compound, space group, case, functional, remark, result
Mg3Si4O10(OH)2, P-1, holes, r2SCAN + SOC, "The holes are so heavy that they may hop rather than move in bands, which the calculation assumes", Seebeck coefficient at 300 K and a carrier concentration of 1e+18 cm⁻³ 765 uV/K; Seebeck coefficient at 300 K and a carrier concentration of 1e+19 cm⁻³ 567 uV/K; Seebeck coefficient at 300 K and a carrier concentration of 1e+20 cm⁻³ 371 uV/K; Seebeck coefficient at 300 K and a carrier concentration of 1e+21 cm⁻³ 186 uV/K
N4Sr3W, No. 31, -, r2SCAN, -, frequency of the strongest IR mode 656 cm-1; I_IR of the strongest band 1953 km/mol; total IR intensity 7243 km/mol; highest infrared-active longitudinal optical mode frequency 886 cm-1
F2O3Sr2Ti, No. 129, absolute temperature 300 K, r2SCAN, -, v_median of heat carriers along the axis of smallest κ 2.7 km s⁻¹; median relaxation time of heat-carrying phonons along the lowest-κ direction 12 ps
AgScTe2, No. 164, -, r2SCAN + SOC, "The undoped crystal's own electrons and holes change the coefficient by 10 μV/K or more up to 10¹⁸ per cm³ at 300 K, up to 10¹⁹ at 600 K and up to 10²⁰ at 900 K, and the second set's often at heavier doping and lower temperature too. Those values hang on the gap, and on giving electrons and holes the same relaxation time. r2SCAN usually makes a gap too narrow. HSE06 gives these bands a gap of 0.52 eV", intrinsic Seebeck coefficient along the a axis at 300 K 124 uV/K; intrinsic Seebeck coefficient along the a axis at 600 K 53 uV/K; intrinsic Seebeck coefficient along the a axis at 900 K 24 uV/K; intrinsic Seebeck coefficient along the c axis at 300 K -19 uV/K; intrinsic Seebeck coefficient along the c axis at 600 K -9 uV/K; intrinsic Seebeck coefficient along the c axis at 900 K 60 uV/K
O7V2Y2, No. 2, -, r2SCAN+U, without LO-TO splitting, maximum zone-center phonon frequency (no LO-TO splitting) 857 cm-1
CaNa2O9P2V, No. 62, -, r2SCAN+U, without LO-TO splitting, maximum zone-center phonon frequency (no LO-TO splitting) 1150 cm-1
CuAu-I-type MnPd, -, -, PBEsol, -, electron-phonon resistivity at 300 K 12.0 μΩ·cm
Cu2GeHgSTe3, No. 8, absolute temperature 300 K, r2SCAN+rVV10, -, phonon frequency at 50% of cumulative κ_lat (grain size 100 nm) 41 cm-1; phonon frequency at 90% of cumulative κ_lat (grain size 100 nm) 91 cm-1
Ba(C2H2O4)(C2O4)·2H2O, No. 15, holes, HSE06 + SOC, "The holes are so heavy that they may hop rather than move in bands, which the calculation assumes", Seebeck coefficient at 900 K and a carrier concentration of 1e+18 cm⁻³ 799 uV/K; Seebeck coefficient at 900 K and a carrier concentration of 1e+19 cm⁻³ 601 uV/K; Seebeck coefficient at 900 K and a carrier concentration of 1e+20 cm⁻³ 402 uV/K; Seebeck coefficient at 900 K and a carrier concentration of 1e+21 cm⁻³ 197 uV/K
Al2S6Zn3, No. 146, -, r2SCAN, -, position of the strongest Raman peak 177 cm-1; area percentage of the strongest Raman peak 27; scattering efficiency of the strongest Raman line 150 ×10⁻⁹ per cm per sr; combined scattering efficiency of all Raman-active modes 550 ×10⁻⁹ per cm per sr; orientationally averaged clamped-ion permittivity 4.91
C4H5AgN4S2, No. 2, electrons in the conduction band, HSE06 + SOC, -, Seebeck coefficient at 300 K and a carrier concentration of 1e+18 cm⁻³ -670 uV/K; Seebeck coefficient at 300 K and a carrier concentration of 1e+19 cm⁻³ -472 uV/K; Seebeck coefficient at 300 K and a carrier concentration of 1e+20 cm⁻³ -274 uV/K; Seebeck coefficient at 300 K and a carrier concentration of 1e+21 cm⁻³ -84 uV/K
FeNa4O3, No. 9, -, r2SCAN+U, -, computed min. direct gap 1.98 eV
full-Heusler AuBa2Sb, -, absolute temperature 300 K, r2SCAN+rVV10, -, cubic anharmonic force as a percentage of the harmonic force at classical thermal displacements 23; percent of heat-carrying phonon scattering due to four-phonon processes 18; Wigner coherence term as a percentage of total κ_L 14
CdHo2S4, No. 227, -, r2SCAN and r2SCAN+rVV10, -, static ε_r 13.1
Mg3NiO4, No. 221, -, r2SCAN+U, -, largest phonon frequency in the Brillouin zone 660 cm-1; maximum ω_LO(Γ) 659 cm-1; centroid of the phonon DOS 381 cm-1; Debye temperature from the mean phonon frequency 731 K; maximum phonon gap 0 cm-1; zero-point energy 70.9 meV atom⁻¹
CdMgSe4Zn2, No. 121, holes, HSE06 + SOC, -, Seebeck coefficient at 300 K and a carrier concentration of 1e+18 cm⁻³ 513 uV/K; Seebeck coefficient at 300 K and a carrier concentration of 1e+19 cm⁻³ 321 uV/K; Seebeck coefficient at 300 K and a carrier concentration of 1e+20 cm⁻³ 152 uV/K; Seebeck coefficient at 300 K and a carrier concentration of 1e+21 cm⁻³ 50 uV/K